Computed values

EuCdSbH (space group P4/nmm) by r²SCAN+U -> valence energy difference E(3+) − E(2+) 1.26 eV per ion, divalent-to-trivalent volume collapse 6.4 %
EuIrPt (space group Imma) by r²SCAN+U -> valence energy difference E(3+) − E(2+) 0.32 eV per ion, divalent-to-trivalent volume collapse 2.6 %
europium palladium gold hydride (Eu₂Pd₅AuH) (space group Pmmm) by r²SCAN+U -> valence energy difference E(3+) − E(2+) 0.06 eV per ion, divalent-to-trivalent volume collapse 2.7 %
lithium europium phosphide (LiEuP) (space group P6₃/mmc) by r²SCAN+U -> valence energy difference E(3+) − E(2+) 1.00 eV per ion, divalent-to-trivalent volume collapse 12.3 %
Eu-Ir-Ga compound EuIrGa₂ (space group Cmcm) by r²SCAN+U -> valence energy difference E(3+) − E(2+) 0.40 eV per ion, divalent-to-trivalent volume collapse 8.9 %
europium manganese oxide (EuMnO₂) (space group P4/mmm) by r²SCAN+U -> valence energy difference E(3+) − E(2+) 0.75 eV per ion, divalent-to-trivalent volume collapse 4.9 %
europium copper germanide (EuCu₂Ge₂) (space group I4/mmm) by r²SCAN+U -> valence energy difference E(3+) − E(2+) 0.41 eV per ion, divalent-to-trivalent volume collapse 5.3 %
Eu₂NBr (space group P3̄m1) by r²SCAN+U -> valence energy difference E(3+) − E(2+) 0.87 eV per ion, divalent-to-trivalent volume collapse 9.0 %
EuNi4Cu (space group Cmmm) by r²SCAN+U -> valence energy difference E(3+) − E(2+) -0.24 eV per ion, divalent-to-trivalent volume collapse 3.2 %
Yb2TiS4 (space group Cmmm) by r²SCAN+U -> valence energy difference E(3+) − E(2+) 0.24 eV per ion, divalent-to-trivalent volume collapse 8.0 %